With RPBE//rev-vdW-DF2, we obtain for MoOCl$_3$* dissociation to MoOCl$_2$* + Cl* on C$_2$H$_5$/Mo(110) with 3.6 C$_2$H$_5$ species/nm² (1.12 nm² surface supercell) (remark: the layer rearranges into a higher form than its reference, and a lower one may exist; further bonds break past the saddle) a saddle-point energy with respect to the gaseous reactant of -1.85 eV and a transition-state energy relative to that on the clean surface, both referenced to the gas phase of 1.16 eV. With DFT-HSE06, we obtain for the $\mathrm{P_{In}}$-$\mathrm{P_{In}}$ associate in InP (charge -1, spin 1/2, about C1 symmetry, nucleus: In with 4 P at 2.55 to 2.57 Å, 3.74 Å from the atom with the most spin) (remark: this charge is never the stable one; the isotropic part lacks core polarization) an isotropic part of the ¹¹⁵In hyperfine interaction of 214 MHz and an anisotropic ¹¹⁵In hyperfine interaction constant b (A∥ = a + 2b) of 6.56 MHz.